monoclinic Li₂CeMgSe₄ (P2/m) was studied in r²SCAN, where its Ce 5d electron count per atom (filled states) equals 2.2, its Ce 4f electron count per atom (filled states) equals 1.0, its centroid of the occupied Ce 4f PDOS (E_VBM = 0) equals -0.75 eV, its Se 4p electron count per atom (filled states) equals 4.9 and its centroid of the occupied Se 4p PDOS (E_VBM = 0) equals -1.60 eV.

orthorhombic Sr₂AlTiS₅ (Cmc2₁) was studied in r²SCAN, where its minimum Al–S interatomic distance equals 2.20 Å, its minimum Ti–S interatomic distance equals 2.35 Å and its minimum Sr–S interatomic distance equals 2.98 Å.

tetragonal CaMg₄Sn₃ (P4/mmm) was studied in r²SCAN, where its average Bader volume of Ca equals 17.5 Å^3, its average Bader volume of Mg equals 8.0 Å^3 and its average Bader volume of Sn equals 54.3 Å^3.

hexagonal PrCuIn (P6̄2m) was studied in r²SCAN, where its position of the reflectivity dip equals 440 nm and its reflectance at the dip minimum equals 48 %.

hexagonal V₄AuC₂As (P6̄m2) was studied in r²SCAN, where its average QTAIM charge of V equals 1.35 e, its average QTAIM charge of Au equals -0.88 e, its average QTAIM charge of C equals -1.80 e and its average QTAIM charge of As equals -0.93 e.

cubic Lu(BH₄)₃ (Fm3̄c) was studied in r²SCAN, where its energy above hull (E_hull) equals 0.0 meV atom⁻¹, its cohesion energy equals 3.50 eV per atom and its ρ equals 2.34 g cm⁻³.

monoclinic Bi₃CuS₅ (C2/m) was studied in r²SCAN, where its Pugh ratio (K/G) equals 2.43, its longitudinal elastic wave velocity (vl) equals 3.08 km s⁻¹, its shear sound velocity equals 1.59 km s⁻¹, its Debye sound velocity vD equals 1.78 km s⁻¹, its Debye temperature θD equals 183 K and its theoretical minimum κL equals 0.42 W/(m K).

Within r²SCAN, Bi3BO6 (Pnma) is found to have a hole mass along the b-axis of 0.99 m_0, a m*h,a of 2.2 m_0 and an effective mass of holes in the c direction of 3.3 m_0.

cubic Cs₂BaCdI₆ (Fm3̄m) was studied in r2SCAN+rVV10 shifted to the HSE06 gap, where its photon energy at which the direct absorption coefficient reaches 10 μm⁻¹ equals 4.09 eV, its optical absorption coefficient for vertical transitions at a wavelength of 589 nm equals 0.00 per μm and its ideal solar cell efficiency for a 0.5 μm thick absorber with direct absorption only equals 0.2 %.

tetragonal Ba₂MgAu₄Ga₃ (P4̄m2) was studied in r²SCAN, where its resistivity–mean free path product along the worst axis equals 18.6 ×10⁻¹⁶ Ω m².

monoclinic Y₄Mg₃Ru₂ (P2/m) was studied in r²SCAN, where its position of the reflectivity dip equals 400 nm and its reflectance at the dip minimum equals 48 %.

rhombohedral FrBrF₂ (R3̄m) was studied in r²SCAN, where its ΔEf equals -1.84 eV per atom.

Within r2SCAN+rVV10, monoclinic Ba₁₂PdAu₅ (C2/m) is found to have a saturation magnetization of 0.015 T and a spin polarisation at the Fermi level of 15 %.

Within HSE, cubic SrLu₂O₄ (Fd3̄m) is found to have a calculated bandgap of 4.91 eV.

monoclinic MgIn₄ (C2) was studied in r²SCAN, where its D(EF) equals 0.43 per eV per atom.

Within r2SCAN+U, rhombohedral CaFe₃(CO₃)₄ (R3) is found to have an average spin moment ms per Fe site including the moments it induces of 4 Bohr magnetons.